DFT results

ZrHfMo (space group I4mm, no. 107) by MACE-MPA-0 (machine-learned potential) (remark: without LO-TO splitting) -> highest optical phonon frequency at Γ 146 cm⁻¹